Computed values

compound & functional & remark & transition level above valence band (0/-1) [eV] & transition level below conduction band (0/-1) [eV] & transition level relative to the vacuum level (0/-1) [eV] \\
\hline
Ta substituting for W in free-standing monolayer 2H-WS$_2$ & r²SCAN+rVV10+SOC & a carrier spreads over the cell; such values missed their lab check & 0.44 & 1.27 & -5.28 \\